Y5Sb3O14 (P21/m) (no spin) was studied in r2SCAN meta-GGA, where its density ρ equals 5.72 g/cm³ and its atomisation energy per atom equals 6.03 eV atom⁻¹.
barite (barium sulphate) was studied in HSE06 hybrid DFT, where its computed minimum vertical gap between the valence and conduction bands equals 8.18 eV and its computed energy gap including spin-orbit interaction equals 8.13 eV.